[r2SCAN] Ca2CdTe3 (Immm): lowest Γ-point phonon frequency excluding acoustic modes (imaginary reported as negative) = -31.19 cm-1
[CHGNet 0.3.0 (machine-learned potential)] Sr2Y2O5 (P4/mmm): bulk modulus = 100 GPa